DFT results

Compound & Space group & System & Functional & Specific surface energy [J/m2] \\
\hline
Li4OBr2 & I4/mmm & (100) surface, 5.8 Å film & r2SCAN meta-GGA & 0.43 \\
Ge₂SeTe(11-20) slab & R3m & thickness t = 4.1 Å & MACE-MPA-0 (machine-learned potential) & 0.15 \\
PbSO3 & P21/m & (010) surface, 10.6 Å film & r2SCAN meta-GGA & 0.41 \\
LiSb₃O₄Cl₂(110) slab & Amm2 & thickness t = 7.5 Å & r2SCAN+rVV10 & 0.50 \\